DFT results

- RuNi2Cu (space group Cmmm): LDA formation energy per atom 0.1 eV/atom
- ordered InP₀.₂As₀.₈ (space group Cm): PBEsol+D3(BJ) (remark: doubtful: it includes the strain energy of another functional's geometry) formation energy per atom -0.1 eV/atom